Task: estimate the r2SCAN result for a vacant Ga site at the Ga-core Lomer edge dislocation in GaP (gallium phosphide) [F-43m] (Burgers vector 1/2⟨110⟩, line along ⟨110⟩, glide plane (001), core structure: 5/7 ring, one defect per 15.4 Å of line) (remark: the crystal between the cell's cores is strongly sheared; a neighbour fills the vacancy at the core or in the bulk).
Answer: lowest-energy site to core center distance (q = +1) 3.5 Å

Q: What does PBEsol give for substitutional Ir on the W site at the 1/2⟨111⟩ edge dislocation in W [Im-3m] (Burgers vector 1/2⟨111⟩, line along ⟨112⟩, glide plane (110), one defect per 7.7 Å of line)?
A: The distance r from the core center, most stable site is 0.7 Å.